Computed values

compound & system & functional & remark & result \\
\hline
gas-phase ion-pair formation e⁻ + Ga(NMe2) → Ga⁺ + NMe2⁻ + e⁻ & - & CCSD(T)//ωB97X-D3(BJ) & not checked against measurements & thermochemical threshold energy at 0 K 8.65 eV \\
wz-AlN with Si and compensating vacancies on 6.25% and 2.08% of the cation lattice sites, respectively & (0001) film at +3% biaxial strain, one quasi-random Al44Si3N48 cell, single domain & r2SCAN+rVV10 & this method missed its lab check & piezoelectric constant d33,f of a clamped film (along its normal) 7.52 pm/V \\